DFT results

When Tl5Se2Br (I4/mcm) is calculated with HSE06+D3, the theoretical Eg (direct) is 0.35 eV, the density ρ is 9.02 g cm⁻³ and the energy relative to competing phases is -13 meV/atom.

We ran r2SCAN on Ca(N3)2 (calcium azide) (Fddd) and found that its theoretical Eg (direct) is 3.90 eV.